Calculated properties

[PBEsol] CaAuBi in P6₃/mmc: formation energy = -0.58 eV per atom
[optB86b-vdW] URuAl5 in P4/mmm (remark: not the ground state; doubtful: it includes the strain energy of another functional's geometry): formation energy = -0.33 eV per atom
[r²SCAN] Li₅MnPt₆ in Immm (remark: not the ground state): formation energy = -0.58 eV per atom
[PBEsol] Ti₂Nb₃CrN₆ in P3m1: formation energy = -1.31 eV per atom
[PBEsol] Ti₈NiCu₃ in P4/mmm: formation energy = -0.17 eV per atom
[r2SCAN+D3(BJ)] WZr₂S₄Se₂ in P-6m2: formation energy = -1.27 eV per atom
[PBEsol] Cu₂ZnSnSe₂Te₂ in C2: formation energy = -0.26 eV per atom
[LDA] PtAgSn₆ in R-3 (remark: doubtful: it includes the strain energy of another functional's geometry): formation energy = -0.11 eV per atom